DFT results

compound	symmetry	case	functional	remark	isotropic ⁸⁹Y hyperfine coupling a [MHz]	axial ⁸⁹Y hyperfine coupling b (A∥ = a + 2b) [MHz]
cubic Y2O3	Ia-3	Cu on Y's site, charge -1, spin 1/2, on the Y site with 6 O at a mean 2.28 Å, about C1 symmetry, nucleus: Y with 6 O at 2.24 to 2.33 Å, 3.57 Å from the atom with the most spin	HSE	hardly checked against measurements for such a metal; the isotropic part lacks core polarization	-1.02	-0.18